Computed values

At the GW (G₀W₀@PBE) level, GaAlSb2 [R3m] (at 0.5 GPa) shows a calculated band gap E_g of 0.7 eV.
According to DFT-PBE, Mg2Cd2SSeTe2 [Pmm2] (+0.5% biaxial strain in the (001) plane) has a calculated band gap E_g of 1.1 eV.